Simulation summary

TASK predicts that the F-decorated V_N near the interface between SiO2 and the polar GaN surfaces (5.9 Å inside GaN from interface 2, SiO2/GaN on the (000-1) N face) (remark: one site in one model; a metastable level in HSE06; the same calculation in HSE06 missed its lab check) has a Fermi level position above the GaN VBM where the stable charge state changes between +2 and +1 of 2.73 eV and a Fermi level position above the GaN VBM where the stable charge state changes between +1 and 0 of 2.07 eV.